formula	space group	case	functional	result	lab value
ordered W$_{0.25}$Mo$_{0.75}$N	Fmm2	-	GGA-PBEsol	lattice parameter a 5.679 Å; length of lattice vector b 5.693 Å; unit cell dimension c 9.866 Å; theoretical density 10.99 g/cc; mean nearest-neighbour distance 2.156 Å	-
Tm$_3$Mn$_4$Si$_4$	Immm	-	GGA-PBE	lattice parameter a 3.999 Å; length of lattice vector b 6.811 Å; unit cell dimension c 13.29 Å	-
wurtzite ZnSe	P63mc	-3% biaxial strain in the (0001) plane	GGA-PBE	lattice parameter a 3.927 Å; unit cell dimension c 6.772 Å; theoretical density 5.301 g/cc; mean nearest-neighbour distance 2.443 Å; shortest center-to-vertex distance in the Zn coordination polyhedron 2.443 Å; distance from Zn to its farthest first-shell neighbor 2.476 Å	unstrained ZnSe (wurtzite, P63mc): a = 3.996 Å (298 K), density = 5.26 g/cm³ (300 K)
Sc$_2$NbCo$_5$B$_2$	P4/mbm	-	GGA-PBE	lattice parameter a 8.762 Å; unit cell dimension c 3.077 Å	-
cadmoselite (CdSe)	-	+2% uniaxial strain along [0001]	GGA-PBEsol	lattice parameter a 4.281 Å; unit cell dimension c 7.171 Å; theoretical density 5.584 g/cc; mean nearest-neighbour distance 2.641 Å; shortest center-to-vertex distance in the Se coordination polyhedron 2.641 Å; distance from Se to its farthest first-shell neighbor 2.656 Å	unstrained CdSe (hexagonal, P63mc): density = 5.67 g/cm³; unstrained CdSe (wurtzite, P63mc): a = 4.3, c = 7.01 Å (300 K)
GaAlAsSb	Pmm2	-2% uniaxial strain along [100]	GGA-PBE	lattice parameter a 4.147 Å; length of lattice vector b 4.244 Å; unit cell dimension c 6.024 Å; theoretical density 4.595 g/cc; mean nearest-neighbour distance 2.546 Å; shortest center-to-vertex distance in the Al coordination polyhedron 2.503 Å	-
LiNi3F7	C2/c	-	PBE+U	lattice parameter a 12.06 Å; length of lattice vector b 7.083 Å; unit cell dimension c 7.155 Å; lattice parameter β (conventional cell) 123.6 degrees	-
CoNiSi$_2$	Pmc2$_1$	at 6 GPa	GGA-PBE	lattice parameter a 3.068 Å; length of lattice vector b 5.785 Å; unit cell dimension c 5.221 Å; theoretical density 6.229 g/cc; mean nearest-neighbour distance 2.260 Å; shortest center-to-vertex distance in the Ni coordination polyhedron 2.283 Å	-
rutile CrO$_2$	-	-	GGA-PBE	lattice parameter a 4.448 Å; unit cell dimension c 2.925 Å; theoretical density 4.822 g/cc; mean nearest-neighbour distance 1.909 Å	a = 4.41, c = 2.91 Å (tetragonal), density = 4.89 g/cm³ (tetragonal, 298 K)
ScGa$_2$AlN$_4$	P$\bar{4}$2m	at 12 GPa	GGA-PBEsol	lattice parameter a 4.494 Å; unit cell dimension c 4.416 Å; theoretical density 4.979 g/cc; mean nearest-neighbour distance 1.903 Å; shortest center-to-vertex distance in the Ga coordination polyhedron 1.928 Å; distance from Ga to its farthest first-shell neighbor 1.928 Å	-
HfF2I2	Cmmm	at 1.5 GPa	PBE+D3(BJ)	lattice parameter a 4.109 Å; length of lattice vector b 17.38 Å; unit cell dimension c 4.099 Å; theoretical density 5.335 g/cc; mean nearest-neighbour distance 2.319 Å; shortest center-to-vertex distance in the F coordination polyhedron 2.050 Å	-
TaWMo	Fmm2	-1.6% biaxial strain in the (001) plane	LDA	lattice parameter a 3.112 Å; length of lattice vector b 4.437 Å; unit cell dimension c 13.57 Å; theoretical density 16.34 g/cc; mean nearest-neighbour distance 2.698 Å; shortest center-to-vertex distance in the W coordination polyhedron 2.693 Å	-
BiSbTe$_3$	-	2D form	GGA-PBE	lattice parameter a 4.358 Å; length of lattice vector b 7.570 Å; mean nearest-neighbour distance 3.041 Å; thickness t measured between outermost atomic centres 7.500 Å	-
ordered Sn$_{0.25}$Ge$_{0.75}$	P$\bar{3}$m1	-1.6% biaxial strain in the (0001) plane	GGA-PBEsol	lattice parameter a 4.095 Å; unit cell dimension c 13.80 Å; theoretical density 5.577 g/cc; mean nearest-neighbour distance 2.492 Å; shortest center-to-vertex distance in the Ge coordination polyhedron 2.456 Å; distance from Ge to its farthest first-shell neighbor 2.575 Å	-
Ta$_3$V	P2/m	-1.6% biaxial strain in the (001) plane	GGA-PBEsol	lattice parameter a 2.758 Å; length of lattice vector b 4.447 Å; unit cell dimension c 5.424 Å; theoretical density 15.05 g/cc; mean nearest-neighbour distance 2.730 Å; shortest center-to-vertex distance in the Ta coordination polyhedron 2.721 Å	-
K$_3$Mo$_2$Cl$_9$	P6$_3$/mmc	+1.2% biaxial strain in the (0001) plane	GGA-PBE	lattice parameter a 7.259 Å; unit cell dimension c 17.55 Å; theoretical density 2.605 g/cc; mean nearest-neighbour distance 2.636 Å; shortest center-to-vertex distance in the K coordination polyhedron 3.317 Å; distance from K to its farthest first-shell neighbor 4.037 Å	-